First-principles data

rev-vdW-DF2 predicts that cyclo[C(C(CH3)2)CHCHC(CH2)CHCH]* on Ru(0001) (remark: this method missed its lab check on binding energies) has a Gibbs adsorption energy within the harmonic approximation at 200 °C and 10 Pa of -2.95 eV, a Gibbs adsorption energy within the harmonic approximation at 300 °C and 10 Pa of -2.62 eV and a Gibbs adsorption energy within the harmonic approximation at 400 °C and 10 Pa of -2.29 eV.

r2SCAN ΔSCF on r2SCAN+rVV10 geometries predicts that a Cl atom (in Cl3Hf; bonded to Hf; one of 2 alike) of the adsorbed product of the step HfCl4 → HfCl3* + Cl* on bare (0001)-oriented cobalt surface (coverage 1.19 per nm²) (remark: its lab check passed, but had no case like this; the product may have lower forms) has a Cl 2p3/2 core-level binding energy (CLBE, Fermi-level reference, aligned to one measured peak) of 198.76 eV.

r2SCAN+rVV10 gives the etch step (*Ge)3GeF + HF(g) + HF(g) → (*Ge)2GeF2 + *GeH + HF(g) (HF breaking the Ge-Ge back bond, with a second HF as the proton's relay) on H-terminated Ge(111) (one H per surface Ge atom) (1.25 nm² cell) (remark: not checked against measurements) a total adsorption energy of the two co-adsorbed reactants (negative for exothermic adsorption) of -0.94 eV, an overall reaction energy (isolated reactants to isolated products) of 0.24 eV, a ΔE (separated reactants → adsorbed products) of -0.18 eV and a desorption energy E_des of the volatile product of 0.42 eV.

r2SCAN+rVV10 predicts that rutile-type TiO2 with 1 substitutional Sr on the Ti sublattice and 2 interstitial H per 16-formula-unit cell (lowest arrangement found, stress-free, space group P1, the ideal rutile cell's axes a ≤ b) (remark: not checked against measurements; the rutile cell can't hold a distortion that may lower it; undoped rutile TiO2 comes out much too soft; includes local shifts around the defects) has a mean polar off-centring of titanium along the a axis of 0.006 Å, a mean Ti polar displacement ⟨u_b⟩ of 0.041 Å, a mean Ti polar displacement along the c axis of 0.004 Å and an ionic polarization calculated from formal charges of 8.5 μC cm⁻².

DFT (LDA) gives wurtzite AlN with 16.7% Mg and 8.33% Ta on the cation sublattice ((0001) film at -2% biaxial strain, one quasi-random Al36Mg8Ta4N48 cell, single domain) (remark: not checked against measurements) a piezoelectric stress coefficient e33 of 1.49 C m⁻², a piezoelectric stress coefficient e31 of -0.73 C m⁻², a piezoelectric stress coefficient e15 of -0.46 C m⁻² and a piezoelectric modulus e31,f of a laterally clamped film of -1.28 C m⁻².

LAK on r2SCAN geometries gives a Ga atom (bonded to 4 O; 3.98 Å from the defect) at an O vacancy (charge 0; the missing O was bonded to 1 Ga and 3 Zn; nearest metals Zn at 1.5 Å, Zn at 1.6 Å, Zn at 1.9 Å, Ga at 2.6 Å and Zn at 3.1 Å) in non-crystalline In–Ga–Zn oxide with [In]:[Ga]:[Zn] = 1:3:6 (remark: such values missed their lab check; a learned potential made the glass; includes a lasting rearrangement of the glass) a nuclear quadrupole coupling constant C_Q of ⁷¹Ga of -17.6 MHz.

PBE0-D3(BJ)//ωB97X-D3(BJ) gives the gas-phase DEA reaction AlF2Cl + e⁻ → AlFCl + F⁻ (remark: not checked against measurements) a thermochemical threshold E_th(0 K) of 3.12 eV.

PBEsol on HSE06 geometries gives a vacancy of O in α-quartz SiO2 (P3221) (charge -1, spin 1/2, about C1 symmetry, nucleus: Si with 3 O at 1.66 to 1.70 Å and 1 Si at 2.43 Å, 2.43 Å from the atom with the most spin) (remark: a lower, rearranged state exists; the isotropic part lacks core polarization) a ²⁹Si isotropic hyperfine coupling constant of -567 MHz and an axial component b of the ²⁹Si hyperfine tensor (A∥ = a + 2b) of -23.2 MHz.

ωB97M-V//ωB97X-D3(BJ) predicts that gaseous CBr2I (name: dibromoiodomethyl radical) has a weight of C-centered 2p orbitals in the relaxed anion's excess-electron orbital of 35 %, a weight of Br-centered 4p orbitals in the relaxed anion's excess-electron orbital of 26 %, a weight of C-centered 2s orbitals in the relaxed anion's excess-electron orbital of 19 %, a weight of I-centered 5p orbitals in the relaxed anion's excess-electron orbital of 17 % and a root-mean-square radius of the excess electron's orbital at the optimized anion geometry of 2.0 Å.

r2SCAN+rVV10//rev-vdW-DF2 predicts that HCl(ads) → Cl(ads) + H(ads) on Rh(111) at 6.0 nm⁻² N precoverage (1.01 nm² cell) (remark: not checked against measurements; the layer rearranges into a lower form than its reference; the layer has a lower arrangement that the search missed; the slab's lower magnetic state isn't used) has a reaction energy with each species adsorbed separately of -0.75 eV.

r2SCAN-D4/SMD//B3LYP-D4 with 12 explicit outer waters gives the aqueous equilibrium [Pt(OH)(H2O)3]⁺ ⇌ [Pt(OH)2(H2O)2] + H⁺ (remark: the same calculation in ωB97M-V/SMD missed its lab check; the method's mean absolute error on like measurements is 2.6 log units) a negative base-10 logarithm of the acid dissociation constant at 25 °C of 3.7.

r2SCAN+rVV10 gives a free-standing (111) film of 3 cation layers cut from polar orthorhombic (Pca21) HfO2 (polar axis c, in-plane lattice relaxed, with areas as cut, bare) (remark: not checked against measurements) a lower principal in-plane strain from the bulk's lattice (positive if tensile) of -2.39 % and a higher principal in-plane strain from the bulk's lattice (positive if tensile) of -2.03 %.

harmonic transition-state theory on RPBE//rev-vdW-DF2 predicts that the reaction Ti(N(CH3)2)* → Ti(CH3NCH2)* + H* on Si-terminated TiSi(210) (axes b < c < a) (remark: the barrier may be too low, as DFT didn't follow the whole path) has a log10 of the rate constant of the forward reaction in s⁻¹ at 200 °C of 4.0, a log10 of the rate constant of the forward reaction in s⁻¹ at 300 °C of 5.4, a log10 of the rate constant of the forward reaction in s⁻¹ at 400 °C of 6.4 and a log10 k_b (s⁻¹ per site, unit coverages) at 300 °C of 8.5.

DFT (LDA) gives La-doped wurtzite AlN with La on 16.7% of cation sites ((0001) film at -1% biaxial strain, one quasi-random Al40La8N48 cell, single domain) (remark: not checked against measurements) an elastic tensor component C11 of 288 GPa, an elastic tensor component C12 of 148 GPa, an elastic tensor component C13 of 114 GPa, an elastic tensor component C33 of 315 GPa and an elastic tensor component C44 of 72 GPa.

r2SCAN+rVV10//rev-vdW-DF2 gives cleavage of fluorine from surface-bound WOF3, with WOF2 and F both staying adsorbed, on tetragonal WSi2(112) terminated by silicon (remark: this method puts whole depositions too far uphill) a reaction energy with each species adsorbed separately of -0.62 eV.

DFT-r2SCAN gives substitutional F at the O site in low-density amorphous InGaZnO4 (ρ = 5.53 g/cm³) (at an O site originally bonded to Zn at 1.84 Å, Zn at 1.87 Å, In at 2.11 Å, Fermi level at the conduction band minimum, against ½F2 and ½O2) (remark: a learned potential made the glass; not checked against measurements; one site in one model; may include the glass's own relaxation; the ion has left its site, so it's more like an interstitial near a neutral vacancy) a defect formation energy, q = -1 of 0.29 eV.

a collision-limit estimate on CCSD(T)//PBE0-D3(BJ) predicts that the gas-phase reaction SnMe3(OEt) → SnMe3 + OEt (remark: not checked against measurements) has a log10 of an upper bound on the high-pressure rate constant in s⁻¹ at 200 °C of -19.6, a log10 of an upper bound on the high-pressure rate constant in s⁻¹ at 300 °C of -12.7 and a log10 of an upper bound on the high-pressure rate constant in s⁻¹ at 400 °C of -7.9.

PBE0-D3(BJ)//ωB97X-D3(BJ) predicts that the gas-phase dissociative ionization e⁻ + SiH3(dmp) → SiH2(dmp) + H⁺ + 2 e⁻ (dmp: 3-dimethylaminopropyl) (remark: not checked against measurements) has a thermochemical threshold E_th(0 K) of 17.25 eV.

r2SCAN+rVV10 gives HfCl4 adsorbed on a full inhibitor layer of aniline (bound by aniline + OH* → C6H6N* + H2O; 4.5 per nm²) on amorphous Al2O3 with 7.2 OH per nm² (1.11 nm² cell) (remark: not checked against measurements; one patch of a glass that a learned potential made; the slab has a lower form) a molecular adsorption energy (negative if bound) of -0.33 eV.

HSE06 + transition-state theory with a kT/h prefactor predicts that a Si dangling bond (backed by three Si, a centre of the Pb family) near the interface of SiO2/Si0.75Ge0.25(110) interface with the Si0.75Ge0.25 strained to Si (0.7 Å into the Si0.75Ge0.25 from interface 2, total charge 0, reaction: Si-H → bare Si + H in a nearby bond) (remark: one path at one site in one model; this method missed its lab check) has a log10 of the zero-point-energy-corrected forward reaction frequency in Hz (s⁻¹) at 125 °C of -21.0, a log10 of the zero-point-energy-corrected forward reaction frequency in Hz (s⁻¹) at 400 °C of -6.9, a base-10 logarithm of the reverse rate constant (s⁻¹) including zero-point energy at 125 °C of 4.6 and a base-10 logarithm of the reverse rate constant (s⁻¹) including zero-point energy at 400 °C of 8.2.

RPBE//rev-vdW-DF2 gives bond cleavage in Mo(NH)F* yielding MoNF* and H* on the Mo/N-terminated (001) facet of β-phase Mo2N an activation barrier relative to the adsorbed reactant of 1.17 eV.

DLPNO-CCSD(T)/CBS//B3LYP-D4 plus ωB97M-V/SMD solvation gives the cleavage of the Si–Si bond in the Si cluster model Si(SiH3)2(OH)-SiH3 by aqueous OH⁻ (1 further explicit water, etchant at 1 mol/L, associative path) (remark: this method missed its lab check; with so few waters the separated reactants lie too high, so the etchant seems too reactive) a ΔG‡(25 °C, largest rise from reactants or any earlier minimum) of 64.5 kJ mol⁻¹ and a log10 k (Eyring, per bond, k in s⁻¹, 25 °C, 1 M etchant) of 1.5.

DFT-HSE06 predicts that wurtzite ZnO with 25% Li and 25% In on the cation sublattice (stress-free, one quasi-random Zn24Li12In12O48 cell) (remark: not checked against measurements) has a longitudinal sound velocity v_33^D of 5.03 km/s.

r2SCAN ΔSCF on HSE06 geometries predicts that an O atom (bonded to 3 Al at 1.77 to 1.85 Å; 2.4 Å from the defect's centre; 3.7 Å into the amorphous Al2O3 from the interface) at an O vacancy (charge 0; 3.1 Å into the amorphous Al2O3 from the interface) in a stack of a-ZrO2/a-Al2O3 stack (remark: atoms' shifts narrowly missed their lab check; one small model of the interface; includes a wider rearrangement of the stack; includes this model's interface dipole) has an O 1s binding energy shift relative to the average inside the defect-free amorphous ZrO2 of 1.08 eV.

harmonic transition-state theory on RPBE//rev-vdW-DF2 predicts that formation of cyclo[CH2CH2CH2CHCHCH]* and H* from cyclo[CH2CH2CH2CH2CHCH]* on the Ir(211) facet has a log10 of the rate constant of the forward reaction in s⁻¹ at 200 °C of 11.9, a log10 of the rate constant of the forward reaction in s⁻¹ at 300 °C of 12.1, a log10 of the rate constant of the forward reaction in s⁻¹ at 400 °C of 12.3, a log10 k_b (s⁻¹ per site, unit coverages) at 300 °C of 4.2 and a log10 of the reactive uptake coefficient per gas-surface collision at T = 300 °C of 0.0.

DFT-r2SCAN predicts that an O atom (bonded to 2 In and 2 Zn; 3.69 Å from the defect) at interstitial H (charge -1; as a hydroxyl; nearest metals Zn at 2.4 Å, Zn at 2.6 Å, In at 2.7 Å, In at 2.7 Å and Zn at 2.8 Å) in non-crystalline In–Ga–Zn oxide with [In]:[Ga]:[Zn] = 2:1:3 (remark: such values missed their lab check; a learned potential made the glass; it may ionize in a larger cell; metals trap two of the electrons, and in HSE06 such forms are almost never as stable as charge +1; includes a lasting rearrangement of the glass) has a ¹⁷O quadrupole coupling C_Q (eQV_zz/h) of 3.34 MHz and a η_Q of 0.31.

transition-state theory on rev-vdW-DF2//r2SCAN+rVV10 gives the reaction O-H* + Ru(tmm)(CO)3 → O-Ru(CO)3(tmm·H)* (Ru(tmm)(CO)3 = tricarbonyl(trimethylenemethane)ruthenium) at a full inhibitor layer of (dimethylamino)trimethylsilane (bound by SiMe3(NMe2) + H* → SiC3H9* + C2H7N; 2.8 per nm²) on Cu native-oxide surrogate, Cu2O(100) with 5.6 bridging OH per square nanometer (1.43 nm² cell, gas at 10 Pa) (remark: not checked against measurements; from a constrained structure, not a true saddle; with estimated vibrations) an Arrhenius activation energy at 250 °C, relative to the adsorbed state of 4.00 eV, a common logarithm of the forward reaction rate coefficient (per second, from the adsorbed state) at 250 °C of -25.7 and a log10 of the reactive uptake coefficient at 250 °C of -41.6.

optB88-vdW//rev-vdW-DF2 gives the surface reaction CH3N(CH3)CH2CHN(CH3)CH3* → CH3N(CH3)CHCHN(CH3)CH3* + H* on the Ni-terminated δ-Ni2Si(100) surface (axes b < a < c) (remark: not checked against measurements) a reaction energy with each species adsorbed separately of 0.23 eV.

PBEsol ΔSCF on r2SCAN+rVV10 geometries predicts that an F atom (bonded to Al and Ru of the surface) of reacted SiF4 (split into F3Si (on Ru) and F (on Al and Ru)) on bare RuAl(110) (coverage 1.00 per nm²) (remark: not checked against measurements; other products may be lower) has a F 1s CLS vs. Si-bonded F in gas-phase SiF4 (WF of the adsorbate-free surface added) of -5.43 eV.

PBEsol on HSE06 geometries predicts that the vacancy-vacancy pair (VP–VIn) in InP (charge +1, spin 1/2, about Cs symmetry, nucleus: P with 4 In at 2.55 to 2.57 Å, 4.07 Å from the atom with the most spin) has a N↑ − N↓ in the atom's Voronoi cell of 0.046 electrons.

PBEsol on HSE06 geometries predicts that the vacancy-N pair (VO–NO) in ZnO (charge 0, spin 1/2, about Cs symmetry, nucleus: Zn with 1 N at 1.87 Å and 2 O at 1.96 Å, 3.39 Å from the atom with the most spin) (remark: this charge is never the stable one; the isotropic part lacks core polarization) has a ⁶⁷Zn isotropic hyperfine interaction A_iso of -8.83 MHz and a Zn-67 anisotropic HFCC A_dip (A∥ = A_iso + 2A_dip) of 2.96 MHz.

r2SCAN with semicore states predicts that a Ga atom (bonded to 4 O at 1.81 to 1.86 Å) in amorphous gallium-zinc oxide (1:1 Ga:Zn) (defect-free, quenched sample 1) (remark: such values missed their lab check; a learned potential made the glass) has a nuclear quadrupole coupling constant C_Q of ⁷¹Ga of -9.7 MHz.